Relaxed structures from a DFT study of Al on Sc's site next to a vacancy of Sc in Sc2O3 (Ia-3)

They can include metastable forms and reference structures, such as a clean host or a free molecule. Learned potentials proposed many of the starting structures, and made any amorphous part.

A periodic cell (AlO96Sc62, net moment 1 μB), relaxed in HSE06:
159
Lattice="0 9.8249 9.8249 -9.8249 -9.8249 0 0 -9.8249 9.8249" pbc="T T T"
O -1.507 -1.159 1.071
O -3.825 -3.395 1.167
O -6.077 -5.978 1.557
Sc -7.489 -7.282 2.518
Sc -4.555 -4.914 2.459
Sc -2.452 -2.438 2.455
Sc -0.315 0.048 2.465
O -6.08 -3.877 3.388
O -3.716 -1.033 3.406
O -8.674 -8.77 3.483
O -3.83 -6.433 3.747
O -5.988 -8.309 3.762
O -3.384 -3.733 3.85
O -1.057 -1.432 3.758
O -1.362 1.416 3.898
O -8.512 -6.254 4.077
Sc -4.939 -2.468 4.562
Al -9.69 -7.496 4.697
Sc -7.514 -4.6 4.828
Sc -7.358 -9.481 4.911
Sc -2.46 -5.262 4.914
Sc -2.441 -0.318 4.92
Sc -9.82 -12.27 5.271
Sc -4.93 -7.361 5.258
O -1.011 3.371 5.834
O -8.308 -10.995 5.988
O -3.416 -8.659 5.982
O -6.431 -6.077 5.971
O -1.516 -3.737 6.017
O -3.394 1.172 5.959
O -8.824 -8.311 6.067
O -1.072 -6.426 6.074
O -6 -3.386 6.068
O -3.817 -1.505 6.075
O -8.67 -13.663 6.434
O -6.102 -8.753 6.442
O -3.751 -5.977 6.428
O -1.169 -1.067 6.442
O -8.677 -3.843 6.455
Sc -7.379 -7.347 7.346
Sc -5.306 -4.907 7.318
Sc -2.437 2.424 7.337
Sc -0.344 4.906 7.328
Sc -7.354 -12.301 7.374
Sc -9.47 -9.823 7.361
Sc -4.575 -9.827 7.373
Sc -2.461 -7.387 7.353
Sc -0.357 -4.928 7.38
Sc -7.37 -2.459 7.356
Sc -2.46 -2.446 7.374
Sc -4.562 0.001 7.368
O -8.675 -15.808 8.274
O -6.081 -10.899 8.304
O -1.175 -8.775 8.299
O -8.672 -5.987 8.3
O -3.768 -3.852 8.285
O -6.065 -1.07 8.313
O -1.167 1.055 8.301
O -8.753 -11.325 8.637
O -6.004 -6.429 8.648
O -3.82 1.513 8.648
O -6.407 -13.581 8.741
O -8.307 -8.654 8.74
O -3.854 -8.318 8.659
O -1.544 -6.102 8.733
O -8.753 -1.519 8.669
O -1.514 3.729 8.68
O -1.057 6.412 8.657
O -3.402 -10.996 8.759
O -6.43 -3.748 8.757
O -1.104 -3.444 8.79
O -3.396 -1.176 8.763
Sc -9.791 -17.203 9.463
Sc -4.92 -12.293 9.481
Sc -9.824 -7.382 9.462
Sc -4.926 -2.454 9.476
Sc -2.558 -4.642 9.718
Sc -7.339 -10.162 9.83
Sc -2.448 -9.487 9.803
Sc -7.383 -5.26 9.818
Sc -7.363 -0.339 9.828
Sc -2.463 0.331 9.831
Sc -2.451 5.256 9.817
Sc -7.441 -15.1 9.904
Sc -9.703 -12.234 10.118
Sc -4.948 -7.378 10.153
Sc -4.946 2.458 10.193
Sc 0 7.377 10.175
O -8.302 -13.468 10.76
O -8.623 -16.466 10.865
O -6.43 -8.652 10.895
O -3.45 -6.109 10.857
O -8.312 -3.743 10.897
O -1.512 -1.282 10.923
O -6.425 1.153 10.911
O -3.382 3.735 10.884
O -5.957 -11.321 10.983
O -1.089 -8.314 10.982
O -8.773 -6.431 10.983
O -3.779 -3.417 10.99
O -5.975 -1.538 10.997
O -1.067 1.469 10.982
O -8.647 -10.847 11.318
O -6.091 -5.971 11.341
O -3.743 1.051 11.339
O -1.165 5.988 11.345
O -3.736 -8.751 11.352
O -8.654 -1.047 11.352
O -1.391 -4.365 11.783
Sc -2.48 -7.415 12.199
Sc -7.412 -12.355 12.272
Sc -5.273 -9.846 12.291
Sc -7.379 -7.366 12.281
Sc -9.481 -4.91 12.28
Sc -4.567 -4.911 12.281
Sc -7.378 -2.455 12.28
Sc -5.303 0.04 12.281
Sc -0.345 -0.024 12.291
Sc -2.457 2.447 12.282
Sc -2.54 -2.375 12.37
O -1.382 -5.342 12.644
O -8.657 -8.76 13.22
O -6.092 -3.85 13.219
O -3.77 -1.051 13.24
O -1.167 3.84 13.216
O -5.971 -8.275 13.563
O -3.746 -6.411 13.557
O -8.774 -3.391 13.575
O -1.108 -1.518 13.587
O -8.625 -13.009 13.694
O -6.393 -10.973 13.667
O -8.31 -6.076 13.666
O -3.453 -3.72 13.706
O -6.445 -1.167 13.669
O -1.514 1.161 13.673
Sc -9.824 -7.373 14.384
Sc -4.952 -2.446 14.413
Sc -7.36 -9.477 14.735
Sc -7.381 -4.564 14.741
Sc -2.495 -5.211 14.801
Sc -2.456 -0.34 14.771
Sc -9.797 -12.27 15.091
Sc -4.91 -7.364 15.076
O -8.296 -10.963 15.834
O -6.406 -6.074 15.799
O -1.535 -3.748 15.824
O -8.748 -8.297 15.893
O -5.995 -3.401 15.905
O -3.853 -1.515 15.914
O -6.059 -8.747 16.241
O -3.716 -5.971 16.253
O -1.175 -1.058 16.265
Sc -9.461 -9.824 17.193
Sc -7.365 -7.363 17.197
Sc -5.277 -4.919 17.23
Sc -2.452 -2.45 17.21
O -3.736 -3.853 18.136
O -8.291 -8.68 18.543
O -5.986 -6.439 18.495

A periodic cell (AlO96Sc62, charge -3), relaxed in HSE06:
159
Lattice="0 9.8249 9.8249 -9.8249 -9.8249 0 0 -9.8249 9.8249" pbc="T T T"
O -1.372 -0.912 0.762
O -4.033 -3.582 1.05
O -6.079 -6.003 1.529
Sc -0.422 -0.034 2.393
Sc -7.378 -7.37 2.453
Sc -4.542 -4.857 2.485
O -8.679 -8.733 3.369
O -6.139 -3.831 3.368
O -3.864 -0.886 3.591
O -5.998 -8.316 3.75
O -3.821 -6.515 3.759
O -8.319 -6.067 3.837
O -0.889 -1.325 3.845
O -1.559 1.221 3.813
O -3.593 -3.876 4.041
Sc -4.86 -2.431 4.543
Sc -0.024 2.451 4.525
Sc -7.399 -9.466 4.894
Sc -2.483 -5.254 4.907
Sc -7.369 -4.536 4.897
Sc -2.429 -0.373 4.854
Sc -0.013 -2.422 5.236
Sc -4.907 -7.374 5.268
O -8.29 -10.98 5.997
O -3.393 -8.663 5.987
O -6.433 -6.068 5.966
O -1.498 -3.754 5.99
O -3.382 1.167 6.003
O -8.772 -8.302 6.064
O -1.048 -6.448 6.101
O -6.006 -3.383 6.076
O -3.83 -1.543 6.137
O -1.076 3.405 6.063
O -8.638 -13.675 6.438
O -6.085 -8.747 6.432
O -8.674 -3.836 6.424
O -3.75 -6.01 6.457
O -1.154 -1.09 6.502
Sc -5.265 -4.903 7.344
Sc -7.361 -12.278 7.371
Sc -9.471 -9.829 7.37
Sc -4.547 -9.809 7.394
Sc -7.377 -7.359 7.356
Sc -2.445 -7.382 7.383
Sc -0.338 -4.912 7.36
Sc -7.373 -2.456 7.369
Sc -2.443 -2.46 7.361
Sc -4.537 -0.013 7.364
Sc -2.457 2.46 7.368
Sc -0.381 4.934 7.373
O -8.645 -15.811 8.31
O -6.076 -10.875 8.304
O -8.665 -5.967 8.3
O -3.744 -3.855 8.316
O -6.073 -1.073 8.314
O -1.162 1.081 8.313
O -1.219 -8.814 8.374
O -5.972 -6.445 8.641
O -1.084 6.466 8.608
O -6.437 -13.569 8.746
O -8.75 -11.34 8.664
O -8.309 -8.647 8.749
O -3.778 -8.32 8.679
O -6.418 -3.756 8.745
O -1.059 -3.409 8.672
O -8.742 -1.529 8.661
O -3.838 1.515 8.67
O -1.53 3.757 8.737
O -3.352 -10.885 8.805
O -1.511 -6.074 8.751
O -3.391 -1.169 8.781
Sc -4.878 -12.275 9.504
Sc -0.025 -7.379 9.483
Sc -4.912 -2.458 9.467
Sc -0.011 2.482 9.466
Sc -7.347 -15.089 9.834
Sc -7.357 -10.167 9.825
Al -2.432 -9.492 9.782
Sc -7.365 -5.264 9.832
Sc -2.457 -4.564 9.819
Sc -7.385 -0.378 9.839
Sc -2.457 0.359 9.828
Sc -2.483 5.296 9.887
Sc -9.823 -12.28 10.176
Sc -4.889 -7.399 10.151
Sc -4.901 2.462 10.203
Sc -0.107 7.4 10.196
O -8.323 -13.571 10.88
O -6.417 -8.644 10.876
O -1.135 -8.213 10.945
O -3.419 -6.076 10.879
O -8.236 -3.755 10.909
O -1.521 -1.167 10.896
O -6.431 1.153 10.897
O -3.368 3.694 10.908
O -8.754 -16.25 10.985
O -5.996 -11.328 10.986
O -8.74 -6.446 10.98
O -3.844 -3.396 10.991
O -5.972 -1.523 10.994
O -1.058 1.508 10.99
O -3.675 -8.857 11.201
O -1.06 5.838 11.163
O -8.672 -10.881 11.326
O -6.071 -5.986 11.336
O -1.174 -3.839 11.342
O -3.746 1.044 11.349
O -8.641 -1.083 11.364
Sc -2.466 -7.395 12.234
Sc -9.495 -4.891 12.243
Sc -9.475 -14.737 12.276
Sc -7.365 -12.268 12.279
Sc -5.213 -9.848 12.28
Sc -7.358 -7.37 12.278
Sc -4.567 -4.919 12.279
Sc -7.391 -2.468 12.279
Sc -2.46 -2.456 12.279
Sc -5.276 -0.004 12.282
Sc -0.352 0.004 12.28
Sc -2.453 2.462 12.293
O -8.661 -8.757 13.221
O -1.179 -5.965 13.201
O -6.069 -3.849 13.232
O -3.75 -1.071 13.224
O -1.16 3.835 13.235
O -8.786 -13.214 13.566
O -6.505 -10.981 13.64
O -5.98 -8.298 13.566
O -3.861 -6.426 13.562
O -8.75 -3.414 13.575
O -1.077 -1.519 13.565
O -8.293 -6.096 13.676
O -3.397 -3.743 13.665
O -6.426 -1.166 13.677
O -1.503 1.154 13.678
Sc -9.819 -7.36 14.39
Sc -4.918 -2.454 14.389
Sc -7.367 -9.478 14.729
Sc -2.459 -5.267 14.728
Sc -7.377 -4.568 14.736
Sc -2.46 -0.349 14.738
Sc -4.901 -7.39 15.09
Sc -0.006 -2.452 15.091
O -8.318 -10.986 15.818
O -6.425 -6.086 15.816
O -1.529 -3.732 15.789
O -8.759 -8.315 15.922
O -5.979 -3.394 15.898
O -3.854 -1.495 15.913
O -3.749 -5.981 16.248
O -1.165 -1.047 16.234
O -6.071 -8.767 16.255
Sc -9.488 -9.839 17.233
Sc -7.365 -7.375 17.203
Sc -5.26 -4.894 17.196
Sc -2.452 -2.415 17.22
O -3.754 -3.774 18.057
O -5.966 -6.429 18.492
O -8.318 -8.667 18.594

A periodic cell (AlO96Sc62, net moment 1 μB), relaxed in DD-r2SCAN (23.5% exact exchange):
159
Lattice="0 9.7988 9.7988 -9.7988 -9.7988 0 0 -9.7988 9.7988" pbc="T T T"
O -1.501 -1.155 1.067
O -3.813 -3.385 1.164
O -6.059 -5.962 1.553
Sc -2.442 -2.431 2.449
Sc -7.467 -7.262 2.512
Sc -4.543 -4.9 2.452
Sc -0.31 0.049 2.458
O -6.061 -3.866 3.38
O -3.703 -1.028 3.396
O -8.651 -8.746 3.475
O -3.819 -6.415 3.738
O -1.051 -1.428 3.747
O -5.972 -8.284 3.753
O -3.372 -3.721 3.84
O -1.357 1.413 3.892
O -8.495 -6.238 4.069
Sc -4.923 -2.46 4.551
Al -9.664 -7.476 4.687
Sc -7.492 -4.589 4.814
Sc -7.338 -9.456 4.9
Sc -2.451 -5.245 4.901
Sc -2.431 -0.311 4.904
Sc -4.915 -7.339 5.242
Sc -9.793 -12.236 5.255
O -1.006 3.36 5.82
O -3.383 1.172 5.942
O -8.283 -10.965 5.973
O -3.406 -8.634 5.965
O -6.414 -6.059 5.952
O -1.51 -3.726 6
O -8.801 -8.287 6.05
O -1.067 -6.408 6.058
O -5.983 -3.376 6.051
O -3.806 -1.499 6.058
O -8.646 -13.627 6.417
O -6.084 -8.729 6.426
O -3.739 -5.959 6.412
O -8.651 -3.831 6.438
O -1.164 -1.062 6.423
Sc -9.445 -9.796 7.342
Sc -2.452 -7.366 7.334
Sc -7.359 -7.326 7.326
Sc -5.288 -4.893 7.299
Sc -7.348 -2.451 7.336
Sc -4.55 0.003 7.348
Sc -2.428 2.42 7.316
Sc -0.339 4.893 7.308
Sc -7.334 -12.268 7.356
Sc -4.564 -9.8 7.353
Sc -0.352 -4.913 7.361
Sc -2.452 -2.439 7.354
O -8.649 -15.764 8.252
O -6.064 -10.87 8.281
O -1.171 -8.75 8.277
O -8.647 -5.969 8.278
O -3.756 -3.84 8.262
O -6.047 -1.064 8.29
O -1.162 1.052 8.28
O -8.731 -11.296 8.616
O -3.843 -8.294 8.636
O -5.986 -6.411 8.624
O -8.728 -1.514 8.645
O -3.809 1.511 8.625
O -1.051 6.396 8.633
O -6.389 -13.545 8.719
O -3.391 -10.966 8.737
O -8.282 -8.631 8.717
O -1.538 -6.085 8.711
O -6.412 -3.736 8.734
O -3.385 -1.172 8.74
O -1.509 3.72 8.658
O -1.099 -3.432 8.765
Sc -9.765 -17.155 9.439
Sc -9.797 -7.361 9.439
Sc -4.905 -12.26 9.458
Sc -4.91 -2.446 9.452
Sc -2.547 -4.629 9.695
Sc -7.32 -10.134 9.803
Sc -2.44 -9.462 9.778
Sc -7.361 -5.243 9.791
Sc -7.342 -0.334 9.802
Sc -2.454 0.329 9.805
Sc -2.442 5.24 9.79
Sc -7.417 -15.057 9.877
Sc -9.68 -12.205 10.095
Sc -4.933 -7.358 10.124
Sc -9.797 -2.441 10.145
Sc -4.93 2.451 10.164
O -8.276 -13.432 10.732
O -8.603 -16.417 10.84
O -3.436 -6.09 10.829
O -6.412 -8.628 10.865
O -8.287 -3.731 10.867
O -1.508 -1.276 10.892
O -6.411 1.154 10.885
O -3.371 3.725 10.855
O -5.94 -11.291 10.955
O -1.083 -8.29 10.952
O -8.748 -6.413 10.954
O -3.768 -3.405 10.961
O -5.956 -1.532 10.968
O -1.062 1.467 10.954
O -8.623 -10.817 11.29
O -3.724 -8.726 11.322
O -6.072 -5.954 11.31
O -8.629 -1.043 11.323
O -3.731 1.048 11.31
O -1.16 5.972 11.315
O -1.379 -4.346 11.744
Sc -7.389 -12.319 12.239
Sc -2.468 -7.391 12.168
Sc -7.357 -7.345 12.248
Sc -9.455 -4.896 12.247
Sc -4.555 -4.897 12.248
Sc -7.356 -2.447 12.247
Sc -2.448 2.441 12.249
Sc -5.255 -9.818 12.257
Sc -2.531 -2.37 12.335
Sc -5.286 0.04 12.25
Sc -0.34 -0.023 12.259
O -1.371 -5.32 12.606
O -8.632 -8.736 13.184
O -6.074 -3.839 13.184
O -3.759 -1.047 13.205
O -1.162 3.831 13.18
O -5.951 -8.252 13.526
O -3.732 -6.394 13.52
O -8.749 -3.381 13.539
O -6.376 -10.943 13.63
O -8.285 -6.059 13.63
O -1.104 -1.513 13.551
O -6.427 -1.163 13.634
O -1.509 1.16 13.638
O -8.605 -12.977 13.654
O -3.439 -3.71 13.668
Sc -9.795 -7.352 14.348
Sc -4.937 -2.438 14.376
Sc -7.338 -9.453 14.695
Sc -7.359 -4.553 14.702
Sc -2.449 -0.336 14.731
Sc -2.483 -5.194 14.758
Sc -9.771 -12.237 15.048
Sc -4.893 -7.342 15.033
O -8.273 -10.933 15.79
O -6.387 -6.057 15.756
O -1.528 -3.737 15.78
O -8.723 -8.273 15.851
O -5.976 -3.392 15.864
O -3.842 -1.511 15.872
O -6.041 -8.723 16.197
O -3.703 -5.953 16.208
O -1.171 -1.053 16.222
Sc -9.436 -9.796 17.147
Sc -7.343 -7.342 17.15
Sc -5.258 -4.905 17.183
Sc -2.443 -2.442 17.164
O -3.723 -3.843 18.087
O -5.967 -6.421 18.445
O -8.267 -8.655 18.495

A periodic cell (AlO96Sc62, charge -3), relaxed in DD-r2SCAN (23.5% exact exchange):
159
Lattice="0 9.7988 9.7988 -9.7988 -9.7988 0 0 -9.7988 9.7988" pbc="T T T"
O -1.371 -0.908 0.757
O -4.023 -3.57 1.051
O -6.062 -5.987 1.528
Sc -7.358 -7.35 2.448
Sc -0.421 -0.033 2.387
Sc -4.53 -4.846 2.481
O -8.657 -8.712 3.361
O -6.122 -3.822 3.36
O -3.851 -0.884 3.579
O -5.982 -8.294 3.741
O -3.811 -6.497 3.75
O -8.297 -6.052 3.829
O -0.886 -1.325 3.833
O -1.556 1.217 3.807
O -3.581 -3.864 4.033
Sc -4.848 -2.424 4.531
Sc -0.025 2.444 4.517
Sc -2.421 -0.373 4.844
Sc -7.381 -9.444 4.882
Sc -2.474 -5.239 4.896
Sc -7.349 -4.526 4.885
Sc -0.013 -2.419 5.222
Sc -4.895 -7.355 5.252
O -6.417 -6.053 5.95
O -8.268 -10.952 5.982
O -3.384 -8.64 5.971
O -8.75 -8.28 6.05
O -1.493 -3.746 5.977
O -3.372 1.163 5.987
O -1.073 3.396 6.049
O -1.044 -6.433 6.087
O -5.989 -3.373 6.061
O -3.822 -1.54 6.121
O -8.614 -13.64 6.424
O -6.071 -8.725 6.415
O -3.74 -5.994 6.441
O -8.651 -3.827 6.408
O -1.152 -1.088 6.485
Sc -7.359 -7.339 7.337
Sc -5.249 -4.89 7.324
Sc -0.334 -4.9 7.343
Sc -2.438 -2.456 7.343
Sc -4.527 -0.014 7.346
Sc -2.451 2.454 7.349
Sc -7.341 -12.246 7.352
Sc -9.448 -9.803 7.351
Sc -4.538 -9.782 7.375
Sc -2.438 -7.364 7.365
Sc -7.354 -2.45 7.351
Sc -0.379 4.921 7.355
O -8.621 -15.769 8.29
O -6.061 -10.845 8.282
O -8.642 -5.951 8.279
O -3.734 -3.846 8.295
O -6.057 -1.07 8.293
O -1.16 1.077 8.292
O -1.22 -8.794 8.358
O -8.728 -11.31 8.642
O -5.956 -6.427 8.619
O -1.056 -3.4 8.65
O -8.72 -1.527 8.64
O -3.829 1.511 8.648
O -1.08 6.448 8.588
O -6.419 -13.532 8.725
O -8.288 -8.623 8.728
O -3.771 -8.297 8.655
O -1.507 -6.059 8.73
O -6.401 -3.746 8.724
O -1.527 3.747 8.717
O -3.343 -10.853 8.783
O -3.382 -1.168 8.76
Sc -4.9 -2.452 9.446
Sc -0.012 2.475 9.445
Sc -4.865 -12.24 9.481
Sc -0.025 -7.36 9.462
Sc -7.326 -15.046 9.81
Sc -7.339 -10.138 9.8
Al -2.428 -9.473 9.756
Sc -7.345 -5.248 9.807
Sc -2.45 -4.555 9.795
Sc -7.366 -0.375 9.815
Sc -2.45 0.355 9.802
Sc -2.478 5.282 9.861
Sc -9.798 -12.247 10.148
Sc -4.876 -7.38 10.122
Sc -4.887 2.456 10.175
Sc -0.105 7.378 10.172
O -6.4 -8.621 10.847
O -8.301 -13.535 10.852
O -1.129 -8.191 10.922
O -3.409 -6.062 10.851
O -8.217 -3.743 10.88
O -1.518 -1.165 10.868
O -6.414 1.151 10.868
O -3.358 3.685 10.88
O -8.731 -16.207 10.958
O -5.981 -11.297 10.957
O -8.718 -6.429 10.953
O -3.834 -3.387 10.963
O -5.956 -1.52 10.967
O -1.054 1.504 10.962
O -1.06 5.822 11.139
O -3.663 -8.837 11.167
O -8.649 -10.852 11.298
O -6.055 -5.97 11.306
O -1.171 -3.83 11.313
O -8.618 -1.079 11.336
O -3.734 1.04 11.321
Sc -9.452 -14.698 12.245
Sc -7.346 -12.237 12.246
Sc -5.196 -9.821 12.245
Sc -7.339 -7.351 12.246
Sc -2.461 -7.377 12.204
Sc -9.472 -4.879 12.214
Sc -4.557 -4.906 12.247
Sc -7.371 -2.461 12.249
Sc -2.454 -2.45 12.248
Sc -0.349 0.003 12.249
Sc -5.26 -0.004 12.25
Sc -2.445 2.455 12.261
O -8.637 -8.735 13.187
O -1.177 -5.949 13.167
O -6.053 -3.84 13.197
O -3.74 -1.068 13.19
O -1.155 3.823 13.201
O -8.763 -13.179 13.53
O -5.963 -8.277 13.53
O -3.851 -6.41 13.527
O -8.725 -3.406 13.541
O -1.073 -1.516 13.53
O -6.486 -10.953 13.605
O -8.27 -6.081 13.642
O -3.388 -3.733 13.63
O -6.41 -1.163 13.643
O -1.5 1.15 13.643
Sc -9.793 -7.343 14.356
Sc -4.905 -2.448 14.355
Sc -7.348 -9.455 14.691
Sc -2.453 -5.251 14.69
Sc -7.356 -4.559 14.699
Sc -2.454 -0.346 14.7
Sc -4.887 -7.371 15.049
Sc -0.006 -2.446 15.051
O -1.527 -3.72 15.748
O -8.296 -10.957 15.778
O -6.408 -6.072 15.775
O -8.736 -8.293 15.882
O -5.963 -3.386 15.857
O -3.845 -1.493 15.873
O -6.056 -8.746 16.214
O -3.739 -5.965 16.207
O -1.163 -1.043 16.193
Sc -9.467 -9.813 17.191
Sc -7.345 -7.356 17.159
Sc -5.243 -4.882 17.152
Sc -2.445 -2.407 17.176
O -3.743 -3.765 18.012
O -5.949 -6.413 18.444
O -8.296 -8.644 18.547

A periodic cell (AlO96Sc62, net moment 1 μB), relaxed in r2SCAN:
159
Lattice="0 9.8338 9.8338 -9.8338 -9.8338 0 0 -9.8338 9.8338" pbc="T T T"
O -1.507 -1.161 1.068
O -3.829 -3.396 1.17
O -6.083 -5.981 1.559
Sc -7.493 -7.285 2.521
Sc -4.557 -4.918 2.461
Sc -2.451 -2.439 2.458
Sc -0.312 0.049 2.466
O -6.085 -3.882 3.391
O -3.715 -1.03 3.407
O -8.68 -8.775 3.488
O -3.835 -6.439 3.749
O -5.99 -8.314 3.764
O -1.051 -1.433 3.758
O -3.384 -3.733 3.855
O -1.363 1.419 3.908
O -8.53 -6.253 4.079
Sc -4.94 -2.469 4.566
Al -9.703 -7.502 4.703
Sc -7.52 -4.603 4.829
Sc -7.362 -9.49 4.917
Sc -2.46 -5.265 4.918
Sc -2.44 -0.312 4.921
Sc -9.828 -12.279 5.275
Sc -4.933 -7.367 5.262
O -1.008 3.373 5.842
O -8.312 -11.006 5.993
O -3.417 -8.664 5.984
O -6.438 -6.084 5.97
O -1.516 -3.737 6.018
O -3.395 1.178 5.961
O -8.832 -8.316 6.073
O -1.068 -6.431 6.082
O -6.002 -3.387 6.074
O -3.821 -1.505 6.081
O -8.675 -13.678 6.44
O -6.107 -8.762 6.45
O -3.751 -5.978 6.435
O -1.17 -1.062 6.447
O -8.68 -3.848 6.46
Sc -5.308 -4.911 7.324
Sc -2.437 2.429 7.343
Sc -0.343 4.91 7.333
Sc -7.359 -12.312 7.382
Sc -9.477 -9.831 7.369
Sc -4.578 -9.835 7.38
Sc -7.384 -7.353 7.353
Sc -2.461 -7.392 7.36
Sc -0.355 -4.93 7.387
Sc -7.374 -2.46 7.362
Sc -2.46 -2.447 7.38
Sc -4.564 0.003 7.374
O -8.678 -15.818 8.281
O -6.088 -10.906 8.31
O -1.176 -8.784 8.305
O -8.677 -5.988 8.307
O -3.768 -3.857 8.291
O -6.07 -1.066 8.319
O -1.168 1.054 8.308
O -8.764 -11.339 8.647
O -3.858 -8.323 8.665
O -6.005 -6.435 8.653
O -1.543 -6.109 8.745
O -8.761 -1.52 8.674
O -3.824 1.518 8.654
O -1.515 3.732 8.691
O -1.052 6.419 8.662
O -6.413 -13.591 8.755
O -3.402 -11.007 8.771
O -8.312 -8.66 8.751
O -6.435 -3.748 8.766
O -1.101 -3.444 8.793
O -3.396 -1.178 8.773
Sc -9.799 -17.216 9.47
Sc -4.922 -12.303 9.491
Sc -9.832 -7.387 9.471
Sc -4.928 -2.455 9.484
Sc -2.555 -4.644 9.731
Sc -7.346 -10.172 9.84
Sc -2.448 -9.494 9.813
Sc -7.388 -5.263 9.826
Sc -7.367 -0.337 9.837
Sc -2.462 0.331 9.841
Sc -2.45 5.26 9.826
Sc -7.445 -15.113 9.913
Sc -9.717 -12.25 10.132
Sc -4.95 -7.383 10.162
Sc -9.832 -2.449 10.183
Sc -4.948 2.46 10.202
O -8.31 -13.486 10.775
O -8.637 -16.476 10.881
O -6.435 -8.657 10.902
O -3.45 -6.113 10.864
O -8.316 -3.742 10.903
O -1.514 -1.281 10.929
O -6.434 1.16 10.922
O -3.383 3.737 10.891
O -5.958 -11.332 10.996
O -1.082 -8.321 10.992
O -8.782 -6.436 10.995
O -3.784 -3.416 11.002
O -5.975 -1.539 11.008
O -1.063 1.472 10.995
O -8.651 -10.856 11.332
O -3.735 -8.757 11.363
O -6.097 -5.972 11.351
O -8.657 -1.043 11.364
O -3.743 1.05 11.35
O -1.166 5.991 11.356
O -1.387 -4.354 11.783
Sc -2.474 -7.415 12.21
Sc -7.416 -12.365 12.283
Sc -5.274 -9.853 12.301
Sc -7.383 -7.371 12.292
Sc -9.488 -4.914 12.291
Sc -4.568 -4.914 12.292
Sc -7.382 -2.457 12.29
Sc -5.305 0.04 12.293
Sc -0.343 -0.023 12.302
Sc -2.457 2.45 12.293
Sc -2.536 -2.379 12.381
O -1.377 -5.353 12.66
O -8.661 -8.77 13.231
O -6.098 -3.856 13.23
O -1.168 3.847 13.227
O -3.77 -1.049 13.252
O -5.971 -8.28 13.573
O -3.75 -6.417 13.566
O -8.783 -3.392 13.585
O -1.103 -1.518 13.599
O -8.639 -13.022 13.7
O -6.399 -10.984 13.681
O -8.314 -6.082 13.681
O -3.453 -3.722 13.721
O -6.451 -1.169 13.684
O -1.515 1.166 13.689
Sc -9.831 -7.379 14.398
Sc -4.954 -2.447 14.426
Sc -7.364 -9.485 14.747
Sc -2.491 -5.214 14.808
Sc -7.385 -4.568 14.755
Sc -2.457 -0.339 14.784
Sc -9.806 -12.28 15.105
Sc -4.912 -7.368 15.088
O -8.301 -10.975 15.844
O -6.41 -6.08 15.811
O -1.535 -3.747 15.834
O -8.757 -8.302 15.91
O -5.995 -3.403 15.924
O -3.857 -1.517 15.931
O -6.064 -8.756 16.256
O -3.714 -5.971 16.267
O -1.176 -1.054 16.281
Sc -9.468 -9.832 17.208
Sc -7.369 -7.368 17.211
Sc -5.278 -4.922 17.245
Sc -2.452 -2.45 17.226
O -3.735 -3.859 18.151
O -5.987 -6.445 18.51
O -8.295 -8.684 18.564
